Task: estimate the r2SCAN ΔSCF on r2SCAN+rVV10 geometries result for a C atom (in a molecule with no bond to the surface; bonded to H, 2 C and Hf; one of 10 alike) of intact adsorbed HfCp2Cl2 on α-cristobalite SiO₂ (101) with silanol number αOH = 4.9 nm⁻² (single silanols) (adsorption density 0.61 nm⁻²) (remark: its lab check passed, but had no case like this).
Answer: C 1s BE (vs. E_vac of the adsorbate-free surface, one-point calibration to experiment) 290.51 eV

Task: estimate the HSE result for the Be(Al)–Li(Al) complex in AlN (most favourable atomic arrangement for each defect charge) (remark: the spin is unsure; not checked against measurements).
Answer: (0/-) defect level above the top of the valence band 0.92 eV, dε(0/-1)/dP, referenced to the VBM -2 meV/GPa and d[EC − ε(0/-1)]/dP 46 meV/GPa

Task: estimate the LC-ωPBE-D3(BJ)/SMD//B3LYP-D4 result for Si–H bond cleavage in the silicon cluster model Si(SiH₃)₃-H by OH⁻ in aqueous solution (no additional explicit waters, 1 M etchant, associative pathway) (remark: this method missed its lab check; with so few waters the separated reactants lie too high, so the etchant seems too reactive).
Answer: relative Gibbs energy of the pre-reactive complex (25 °C, separated reactants as zero) 19.0 kJ/mol, free energy of the adduct intermediate relative to the isolated reactants at 25 °C -2.0 kJ/mol, ΔG_TS2 (Si-H breaking + H transfer, T = 25 °C, relative to the free reactants) 36.4 kJ/mol and Gibbs free energy of the product complex relative to the separated reactants at 25 °C -62.2 kJ/mol

Q: What does vdW-DF2 give for C₂H₆ on clean Cu(100) (intact molecule, surface coverage 0.99 nm^-2) (remark: the same calculation in r2SCAN+rVV10 missed its lab check)?
A: The E_ads (negative for stable adsorption) is -0.20 eV.

Task: estimate the detailed balance with unit sticking on optB88-vdW//rev-vdW-DF2 result for Al(CH₃)I₂* on Al/Cu-terminated θ-CuAl₂(101) (remark: the same calculation in rev-vdW-DF2 missed its lab check on binding energies; some starts fell apart, so it may be short-lived).
Answer: base-10 logarithm of the desorption rate constant in s⁻¹ at 200 °C -0.1, base-10 logarithm of the desorption rate constant in s⁻¹ at 300 °C 2.9 and base-10 logarithm of the desorption rate constant in s⁻¹ at 400 °C 5.0

Q: What does r²SCAN give for a Zn atom (bonded to 4 O; 3.42 Å from the defect) at an O vacancy (charge 0; the missing O was bonded to 2 Ga and 2 Zn; nearest metals Ga at 1.2 Å, Ga at 1.6 Å, Zn at 2.4 Å, Zn at 2.4 Å and Zn at 3.4 Å) in amorphous GaZnO_x (Ga/Zn = 1/1) (remark: not checked against measurements; a learned potential made the glass; with the core hole its sign may differ)?
A: The initial-state Zn 1s core-level shift (CLS) from the mean Zn binding energy in the defect-free film is -0.42 eV and the initial-state zinc 1s core-electron binding energy minus that of the same atom without the defect is -0.09 eV.

Task: estimate the r2SCAN with half a core hole result for an O atom (neighbours Zn at 2.00 Å (which has 4 O), Zn at 2.07 Å (5 O), In at 2.11 Å (5 O), In at 2.17 Å (6 O)) in amorphous InZnO_x (In/Zn = 1/2) (quenched sample no. 4, free of defects, convolved with a 1 eV broadening function, energies calibrated on the observed peak of ZnO) (remark: such values missed their lab check; a learned potential made the glass).
Answer: O K-edge onset energy (σ = 0.25 Mb) 531.41 eV, centroid energy of the O K-edge absorption spectrum between 528 and 548 eV 538.59 eV, O K-edge XAS peak position (1st of 3 peaks) 533.6 eV, O K-edge absorption peak energy (2nd of 3 peaks) 535.6 eV and energy of the 3rd of 3 absorption maxima at the oxygen K edge 537.3 eV

Q: What does r²SCAN give for Al₃Ta (I4/mmm) (D0_22, constant P = 8 GPa, tension ∥ [001], other stress components relaxed, stress and strain relative to the hydrostatically compressed cell) (remark: past the first instability in r2SCAN)?
A: The true stress at 32.5% tensile strain is 41.1 GPa.

Task: estimate the r2SCAN+rVV10 result for In at the Cu(111)/bilayer graphene coincidence interface (solute coverage of one atom per 0.66 nm², surface unit cells matched 12:13, relative rotation 16.1°, -1.5% and -1.5% strain on graphene) (remark: the same calculation in r2SCAN missed its lab check; an idealized interface, with no sites tried inside the graphene).
Answer: effect of solute on work of separation, per solute atom, Rice-Wang (positive = cohesion-enhancing, negative = embrittling), Cu-side fracture surface carrying the solute -0.29 eV and W_sep(segregated) − W_sep(clean), solute on the Cu free surface -0.07 J/m2

Q: What does harmonic transition-state theory on RPBE//rev-vdW-DF2 give for the reaction TaBr5* → TaBr4* + Br* on Si-terminated TaSi2(10-12) precovered with 3.9 N(CH3)2 per nm² (1.53 nm² cell) (remark: the surface itself rearranges; may be too fast, as any rise to the separated fragments isn't counted)?
A: The log10 of the unblocked reaction probability per gas-surface encounter at 300 °C (no blocking by the layer) is -19.7.

Task: estimate the LAK on r2SCAN geometries result for an O atom (bonded to 2 In and 2 Zn; 2.80 Å from the defect) at an O vacancy holding one H (charge -1; as H on metal; the missing O was bonded to 3 In and 1 Zn; nearest metals In at 2.1 Å, Zn at 2.3 Å, In at 2.4 Å, In at 2.4 Å and In at 3.1 Å) in amorphous In-Ga-Zn oxide (In:Ga:Zn = 1:3:6) (remark: such values missed their lab check; a learned potential made the glass; it may ionize in a larger cell; metals trap two of the electrons, and in HSE06 such forms are almost never as stable as charge +1).
Answer: electric quadrupole coupling constant C_Q of the O-17 nucleus 3.08 MHz

Task: estimate the LAK on r2SCAN geometries result for an In atom (bonded to 5 O at 2.00 to 2.36 Å) in amorphous InGaO_x (In/Ga = 1/2) (defect-free quenched configuration #6) (remark: such values missed their lab check, which had only other elements; a learned potential made the glass).
Answer: ¹¹⁵In quadrupolar coupling constant C_Q -298 MHz